Calculated properties

orthorhombic Br (Immm, orthorhombic) | r2SCAN+D3(BJ) | electronic density of states near the Fermi level (within about 0.2 eV): 0.536 states/eV per atom | average v_F: 8.569 10⁵ m/s | energy per atom referenced to the Cmce structure: 125.4 meV/atom
monoclinic C3La2Ta2 (C2/m, monoclinic) | vdW-DF2 | electronic density of states near the Fermi level (within about 0.2 eV): 0.654 states/eV per atom
hexagonal Cu3Ni (P6_3/mmc, hexagonal), on the lattice of Cu3Al | r2SCAN | electronic density of states near the Fermi level (within about 0.2 eV): 0.493 states/eV per atom
trigonal AgIrNi4 (P3m1, trigonal) | PBEsol+SOC | electronic density of states near the Fermi level (within about 0.2 eV): 1.661 states/eV per atom | maximum local spin moment: 0.670 μ_B | largest single-atom μ_orb (magnitude): 0.072 μ_B
monoclinic Ca3Ge4Mg2 (C2/m, monoclinic) | PBEsol | electronic density of states near the Fermi level (within about 0.2 eV): 0.288 states/eV per atom
tetragonal CFe2RuZn (P4/mmm, tetragonal), at 10 GPa | LDA+SOC | electronic density of states near the Fermi level (within about 0.2 eV): 0.910 states/eV per atom | maximum local spin moment: 1.367 μ_B | largest single-atom μ_orb (magnitude): 0.037 μ_B
tetragonal O4Pb2Ta (I4/mmm, tetragonal), on the lattice of Ba2TaO4 | PBEsol | electronic density of states near the Fermi level (within about 0.2 eV): 0.393 states/eV per atom
trigonal CdSeSi (P3m1, trigonal), at 1 GPa | PBEsol | electronic density of states near the Fermi level (within about 0.2 eV): 0.336 states/eV per atom | average v_F: 8.462 10⁵ m/s
cubic CuNb6Ni (Pm-3, cubic) | r2SCAN+rVV10 | electronic density of states near the Fermi level (within about 0.2 eV): 1.268 states/eV per atom
tetragonal CoMn2Si (I4/mmm, tetragonal) | LDA | electronic density of states near the Fermi level (within about 0.2 eV): 0.664 states/eV per atom | spin polarisation of the electronic states near the Fermi level: 86.92 % | Hill shear modulus: 121.9 GPa | Hill-averaged Young's modulus: 316.2 GPa | c11: 448.1 GPa | c12: 126.8 GPa
WOs3 (Pmmn) | SG4 | electronic density of states near the Fermi level (within about 0.2 eV): 0.787 states/eV per atom
cubic AuRh7 (Fm-3m, cubic), +2.4% uniaxial strain along [110] | AM05 | electronic density of states near the Fermi level (within about 0.2 eV): 1.718 states/eV per atom